DFT results

According to r2SCAN, Pt2Pd4GeSi2 [P1, triclinic] has a lattice parameter a of 3.556 Å, a b of 6.474 Å and a unit-cell edge length c of 6.523 Å. According to r2SCAN+D3(BJ), a N_{Se} center (next to 2 Pd and 1 Sn) in PdSnSe4 [C2/m, monoclinic] (substitution level 1/24) has a lattice parameter a of 11.63 Å, a b of 3.756 Å, a unit-cell edge length c of 6.428 Å, an average distance from the dopant site to its 3 nearest neighbors of 2.148 Å and a relative change in mean atomic volume of -1.060 %.